* fluorinated (001) surface of monoclinic HfO2 with a bridging F coverage of 7.6 nm⁻², surface F atom (bonded to 2 Hf, and to Zr of the adsorbate; 0.1 Å above the adsorbate-free surface's top heavy atom) beside intact adsorbed ZrCl4, coverage 0.95 × 10¹⁴ cm⁻²: PBEsol ΔSCF on r2SCAN+rVV10 geometries (remark: its lab check passed, but had no case like this; one of several forms of this termination; the surface is metastable, as it has a lower form) F 1s binding energy (referenced to the vacuum level of the adsorbate-free surface, calibrated to one measured line) 691.10 eV